DFT results

When WGe(001) [P213, no. 198] (thickness t = 12.5 Å) is calculated with GGA-PBEsol, the electron work function is 4.45 eV. When the (110) surface of Ti2ZrCN2 [I4mm] (4.4 Å film) is calculated with r²SCAN, the electron work function is 2.61 eV. When a nanosheet of VMo2S4Se2 [Cm, no. 8] (2L) is calculated with PBE+D3(BJ) (remark: doubtful), the electron work function is 5.44 eV. When the (11-20) surface of NbSiC2 [P63mc] (6.4 Å film) is calculated with LDA (remark: doubtful), the electron work function is 3.83 eV. When the (010) surface of TiSi [Cmmm] (8.4 Å film) is calculated with vdW-DF-cx, the electron work function is 3.75 eV. When a (001) film of ThN (about 13 Å thick, with Hf for the outermost Th) is calculated with GGA-PBEsol (remark: doubtful), the electron work function is 2.84 eV. When the (100) surface of Hf3ZrN4 [Imm2] (7.8 Å film) is calculated with GGA-PBE, the electron work function is 3.34 eV. When a neutral Bi-on-Se antisite (site 2 of 4) in a sheet of BiSb3Se4Te2 (20-atom cell) is calculated with GGA-PBEsol (remark: doubtful), the electron work function is 4.89 eV. When the (100) surface of orthorhombic PtSi [Pnma] (11.3 Å film) is calculated with GGA-PBE, the electron work function is 4.96 eV. As measured, PtSi (Pnma) has a work function of 4.97 eV. We ran LDA on a (100) film of Mn2Fe3 (about 10 Å thick ({211} on the underlying cubic axes)) and found that its electron work function is 4.74 eV. When the (100) surface of YTiSi [P4/nmm] (10.1 Å film) is calculated with GGA-PBE, the electron work function is 3.52 eV. We ran LDA on hexagonal close-packed Pb(0001) (thickness t = 11.7 Å) and found that its electron work function is 4.00 eV. As measured, Pb (Fm-3m) has a work function of 4.05 eV (photoelectric). When the (100) surface of Mo2AsP [Pmn21] (8.2 Å film) is calculated with r²SCAN, the electron work function is 4.40 eV. We ran vdW-DF-C09 on GaInNSb(11-20) [R3m, no. 160] (thickness t = 5.8 Å) (remark: doubtful) and found that its electron work function is 4.59 eV. We ran GGA-PBEsol on TlCu2Te2(100) [I4/mmm, no. 139] (thickness t = 3.9 Å) and found that its electron work function is 4.96 eV. When a (111) slab of Rb2SbCl6 (roughly 12 Å in thickness, outermost Rb sites occupied by Na) is calculated with WC, the electron work function is 5.74 eV.